Calculated properties

Q: What does LAK ΔSCF on r2SCAN geometries give for an O atom (neighbours Zn at 2.01 Å (which has 4 O), Zn at 2.02 Å (4 O), In at 2.17 Å (5 O), In at 2.36 Å (5 O); 2.58 Å from the defect) at an O vacancy (charge +2; the missing O was bonded to 2 In and 2 Zn; nearest metals In at 2.4 Å, In at 2.5 Å, Zn at 2.5 Å, Zn at 2.9 Å and Zn at 2.9 Å) in non-crystalline In-Zn oxide of metal composition In:Zn = 1:3 (remark: not checked against measurements; a learned potential made the glass; without the cell's charged background, about 0.2 eV higher per unit of positive charge)?
A: The core-level O 1s binding-energy shift (relative to its element's mean in the defect-free film) is 0.56 eV.

Q: What does DFT-r2SCAN give for Ni interstitial at the C core of the vacancy-type Frank partial in silicon carbide in P6₃mc (4H polytype, Burgers vector 1/4[0001], line along ⟨11-20⟩, fault plane (0001), lowest core structure found, one defect per 12.3 Å of line)?
A: The distance from Ni to its nearest atom (in the bulk, charge 0) is 1.98 Å, the Löwdin charge of Ni (in the bulk, charge 0) is 0.68 e and the relaxation volume (in the bulk, charge 0) is 8.6 Å³.

Task: estimate the HISS result for As on Ge's site next to C on Ge's site in diamond-cubic Ge in Fd-3m (net spin 0 μB at charge +1 and 1 μB at charge 0) (remark: the pair isn't bound at some charges).
Answer: mass-weighted displacement ΔQ between the charge states (+1/0) 5.79 amu^½ Å and largest displacement of an atom between the charge states (+1/0) 0.64 Å

Task: estimate the DD-RSH-CAM result for the point defect B_Se in arsenic selenide in C2/m (on the 4i site with 3 As neighbours at a mean 2.64 Å) (remark: a charge may not be stable; a lower state may be missing; this method missed its lab check).
Answer: transition level above valence band (+3/+1) 0.21 eV, transition level below conduction band (+3/+1) 0.72 eV, transition level above valence band (+1/-3) 0.79 eV and transition level below conduction band (+1/-3) 0.15 eV

Task: estimate the PBE0-D3(BJ)/SMD//B3LYP-D4 with no outer waters result for the aqueous conversion of [MnI(H2O)5]⁺ (octahedral, sextet) to [MnI(H2O)4]⁺ (trigonal bipyramidal, sextet) (balanced by liquid water) (remark: not checked against measurements).
Answer: standard Gibbs energy change at 25 °C 9.3 kJ/mol

Q: What does DFT-r2SCAN give for the Ti_Hf–B_Si center in hafnium orthosilicate in I4₁/amd (in its lowest form at each charge) (remark: the pair may not be bound; the supercell may bias an open shell's anisotropy; not checked against measurements)?
A: The slope of the formation energy with tensile biaxial strain in the (001) plane (charge -2, Fermi level at the valence band top) is 72 meV/%, the slope of the formation energy with tensile strain under uniaxial stress along [100] (charge -2, Fermi level at the valence band top, minimum over orientations) is 28 meV/% and the slope of the formation energy with tensile strain under uniaxial stress along [100] (charge -2, Fermi level at the valence band top, maximum over orientations) is 40 meV/%.

Q: What does r2SCAN on r2SCAN+rVV10 geometries give for a surface Al atom (bonded to 5 O; 1.4 Å below the adsorbate-free surface's top heavy atom) beside intact adsorbed WOCl4 on hydroxylated α-Al2O3(0001), with 15.3 bridging OH per nm² (coverage 0.73 per nm²) (remark: a bond of the surface opens)?
A: The Bader charge of Al (ground state) is 2.50 e and the Bader charge of Al (with the core hole, counting its charge) is 2.96 e.

Task: estimate the DFT-PBEsol result for a 2-atom Mg cluster on TiN(111), with a full layer of NH in the places of the next N (lowest form found, unreacted with the surface) (remark: the same calculation in r2SCAN+rVV10 missed its lab check; an idealized termination).
Answer: binding energy per atom against isolated adatoms (positive if bound) 0.08 eV, energy to detach one atom as an isolated adatom 0.16 eV, energy per atom relative to the bulk metal 0.03 eV and binding energy per atom against free atoms (positive if bound) 1.69 eV

Q: What does DFT-HSE06 give for the Hᵢ–Ti_Al center in wurtzite aluminum nitride (net spin 0 μB at charge +2 and 1 μB at charge +1, in a metastable form at charge +2) (remark: one charge is never the lowest (negative U); the pair isn't bound at some charges; such values missed their lab check)?
A: The relaxation energy (charge +2, from the geometry of charge +1) is 0.90 eV, the Huang Rhys factor (charge +2, from the geometry of charge +1) is 12, the effective phonon energy (charge +2, along the +2/+1 configuration coordinate) is 66 meV, the relaxation energy (charge +1, from the geometry of charge +2) is 0.91 eV, the Huang Rhys factor (charge +1, from the geometry of charge +2) is 14 and the effective phonon energy (charge +1, along the +2/+1 configuration coordinate) is 61 meV.

Task: estimate the rev-vdW-DF2 result for an ordered monolayer of the carboxylic acid C13H10O2 (R-COOH → RCOO* + H*, R = biphenyl-4-yl, H* on a surface anion) on rutile TiO₂, clean (110) surface (5.23 molecules per nm², 2 per cell) (remark: sensitive to the slab's thickness; not every molecule is bonded to the surface; protons moved, so the layer isn't quite the equation's product).
Answer: mean number of bonds to the surface 1 per molecule and mean bond length from the molecule's O to the surface's Ti 2.07 Å

Q: What does r2SCAN on r2SCAN+rVV10 geometries give for a Hf atom (in Cl2HHfO; bonded to O and 2 Cl, and to 3 O of the surface) of the adsorbed product of the step O-HfCl3* + H2O → O-HfCl2(OH)* + HCl (earlier: HfCl4 binds at O-H and loses Cl as HCl) on hydroxylated monoclinic ZrO2(001), with 7.5 bridging OH per nm² (coverage 0.93 per nm²) (remark: the product may have lower forms)?
A: The Bader charge of Hf (ground state) is 2.58 e, the Bader charge of Hf (with the core hole, counting its charge) is 2.68 e and the adsorbate's gain of Bader electrons with the core hole (which overstates the charge transfer) is 0.42.

Task: estimate the r2SCAN-D4//ωB97X-D3(BJ) result for the gas-phase dissociative electron attachment e⁻ + YCp2Br → YCp2⁻ + Br (remark: not checked against measurements).
Answer: thermochemical threshold energy at 0 K 4.44 eV

Task: estimate the rev-vdW-DF2 result for the band of the C-H stretch of CH bonded to two C and Pt (2 modes per cell) at the reacting site after the step Pt(MeCp)Me3 → C9H15Pt* + H* (Pt(MeCp)Me3 dissociates at a C-H bond of the ring's methyl) on Ir(111) (clean) (1.0 nm² cell) (remark: such values missed their lab check in r2SCAN+rVV10; the product may have lower forms).
Answer: harmonic wavenumber (intensity-weighted mean) 3130 cm-1

Q: What does DFT-r2SCAN give for an O atom (bonded to 3 Ga; 2.44 Å from the defect) at an O vacancy (charge +2; the missing O was bonded to 3 Ga; nearest metals Ga at 1.4 Å, Ga at 2.0 Å, Ga at 2.3 Å, Ga at 2.7 Å and Ga at 3.3 Å) in amorphous Ga₂O₃ (a-Ga₂O₃) (remark: not checked against measurements; a learned potential made the glass; without the cell's charged background, about 0.2 eV higher per unit of positive charge; with the core hole its sign may differ)?
A: The initial-state O 1s binding-energy shift (relative to its element's mean in the defect-free film) is 0.10 eV and the initial-state O 1s binding-energy shift (relative to the same atom without the defect) is 0.15 eV.

Q: What does PBEsol at r2SCAN's lattice give for the point defect Bᵢ in cubic boron nitride (charge -1, Cs but nearly C2v symmetry, local vibrational mode: the 2nd highest of 3, mostly of atoms other than the defect's B)?
A: The harmonic wavenumber is 1508 cm-1.

Task: estimate the B3LYP-D4/C-PCM result for the aqueous cleavage of the B-N bond of B(NH2)(OH)-NHB(NH2)2 (a cluster model of boron nitride) by HF (3 further explicit waters, etchant at 1 mol/L, associative path) (remark: this method missed its lab check; probably overstates the barrier, as another protonated group would leave first).
Answer: Gibbs energy rise at 25 °C (between the two points that set ωB97M-V's barrier) 39.7 kJ/mol